formula & space group & case & method & remark & result \\
\hline
Na4GaBr5 & C2/m & - & r2SCAN meta-GGA & - & volume per atom 27.2 A^3/atom \\
LiZrRhSi & F-43m & - & DFT-LDA & - & conduction-band effective mass 0.44 m0 \\
SrCuSe2 & Cmcm & -1.2% biaxial strain in the (001) plane & GGA-PBEsol & - & volume per atom 24.9 A^3/atom \\
TiAl$_2$BaO$_6$ & No. 155 & - & HSE06 hybrid DFT & - & calculated smallest direct gap 3.094 eV; harmonic average of the effective mass of holes over crystal directions 1.010 m0 \\
K$_2$Cs$_4$SbP & No. 187 & - & GGA-PBEsol & doubtful: the gap is so narrow that the bands may be inverted & conduction-band effective mass 0.16 m0 \\
Ca$_3$SbBrCl$_2$ & No. 123 & - & r2SCAN meta-GGA & - & Debye temperature Θ$_D$ from the average sound velocity 288.9 K \\
W4SO7 & R3 & - & PET-OMat-S (machine-learned potential) & without LO-TO splitting & highest phonon wavenumber at q = 0 (without LO–TO splitting) 638 cm-1 \\
V$_2$TiC$_2$ & No. 71 & - & GGA-PBEsol & - & lowest optical phonon frequency at Γ (imaginary shown as negative) 223.5 cm-1 \\
GaIn$_3$TeSe$_2$S & No. 1 & - & r²SCAN+D3(BJ) & - & harmonic average of the effective mass of holes over crystal directions 0.277 m0; energy per atom referenced to the Pm atomic arrangement 10.76 meV/atom \\
Mn$_2$Li$_2$NiO$_6$ & No. 146 & - & HSE06 hybrid DFT & - & calculated band gap E$_g$ 3.22 eV \\
WMo$_3$Ni$_4$Se$_{16}$ & No. 5 & - & LAK & - & DOS near E$_F$ (about ±0.4 eV) 0.578 states/eV per atom \\
Sc2PAs & R-3m & - & HSE06 hybrid DFT & doubtful: it includes the strain energy of another functional's geometry & enthalpy of formation -1.65 eV/atom \\
Ti$_3$Ba$_4$Se$_{10}$ & No. 139 & - & r2SCAN meta-GGA & - & ρ 5.323 g/cc; mean nearest-neighbour (NN) spacing 2.726 angstrom; cell length a 5.025 angstrom; c lattice constant 36.64 angstrom; average nearest-neighbor distance at the 6-coordinate Ti site 2.539 angstrom \\
Ga$_3$Y$_2$ & No. 63 & - & r²SCAN+SOC & - & DOS near E$_F$ (about ±0.2 eV) 0.483 states/eV per atom \\
VTa$_8$ & No. 139 & - & SG4 & - & DOS near E$_F$ (about ±0.2 eV) 1.399 states/eV per atom \\
Co$_2$La$_2$CSi$_2$ & No. 12 & - & GGA-PBEsol & - & enthalpy of formation -0.62 eV/atom \\